Within r²SCAN, YMg5Pd2 in Immm is found to have a mean Bader basin volume (Y) of 18.9 Å³, a mean Bader basin volume (Mg) of 10.6 Å³ and a mean Bader basin volume (Pd) of 48.3 Å³.